Simulation summary

Calculations on Co on the Ru site at the coincidence interface between RuAl(110) and O-terminated α-quartz SiO₂(0001) (most energetically favourable site, 1 impurity atom per 1.26 nm², cell matching 10:6, misorientation 0°, strain on SiO₂ 1.1%/-1%) with r²SCAN (remark: an idealized interface, with no sites tried inside the SiO2; the partner has distorted; the host has moments that may be an artifact; the interface was relaxed in a higher electronic state) yield a shortest Co-O distance from the solute of 2.01 Å, a shortest Co-Ru distance from the solute of 2.42 Å, a shortest Co-Al distance from the solute of 2.53 Å, a Bader charge of the Co solute of -0.16 e, a Hirshfeld magnetic moment of the Co solute of 1.88 μB and a Voronoi volume of the Co solute of 14.7 Å³.